crystal; space group; system; theory; result
Cs2NaYCl6; Fm-3m; at 0.5 GPa; GLLB-SC; average electron effective mass 1.32 mₑ
ordered Al₁.₅Ga₀.₅O₃; R3; +2% (0001) biaxial strain; PBE+D2; average electron effective mass 0.36 mₑ
ordered GaP₀.₅As₀.₅; R3m; R3m ordering, 12% unlike pairs; GFN1-xTB (tight binding); average volume per atom 23 Å3/atom
hollandite Ru₄RbO₈; -; +2.4% (001) biaxial strain; PBEsol; "unit-cell parameter a 10.10 Å; unit cell dimension c 3.109 Å; theoretical density 6.464 g/cc; mean NN distance 2.047 Å; distance from ruthenium to the closest atom in its first coordination shell 1.937 Å; maximum distance from Ru to its first-shell neighbors 2.039 Å"